Compound  Symmetry  Theory  Result
tin phosphide (SnP$_{4}$)  P2$_{1}$/c  DFT (r2SCAN)  resistivity–mean free path product along the worst axis 122 ×10⁻¹⁶ Ω m²
chromium silicide (Cr$_{3}$Si$_{4}$)  I4/mmm  DFT (r2SCAN)  resistivity–mean free path product along the worst axis 39.9 ×10⁻¹⁶ Ω m²
ScSnTe  P4/nmm  r2SCAN+rVV10  resistivity–mean free path product along the worst axis 38.1 ×10⁻¹⁶ Ω m²
La$_{8}$AsSe$_{4}$S$_{3}$  R$\bar{3}$m  r2SCAN+rVV10  resistivity–mean free path product along the worst axis 29.4 ×10⁻¹⁶ Ω m²
neodymium scandium silicide (Nd$_{2}$ScSi$_{2}$)  P4/mbm  DFT (r2SCAN)  resistivity–mean free path product along the worst axis 32.6 ×10⁻¹⁶ Ω m²; transport spin polarization P$_{t}$ 19 %
Sr2AgIn5  Cmcm  DFT (r2SCAN)  resistivity–mean free path product along the worst axis 44.1 ×10⁻¹⁶ Ω m²
LiYbBi intermetallic  Pnma  r2SCAN+rVV10  resistivity–mean free path product along the worst axis 184 ×10⁻¹⁶ Ω m²
Ba$_{6}$PS$_{4}$  Cmcm  r2SCAN+rVV10  resistivity–mean free path product along the worst axis 322 ×10⁻¹⁶ Ω m²; transport spin polarization P$_{t}$ 9 %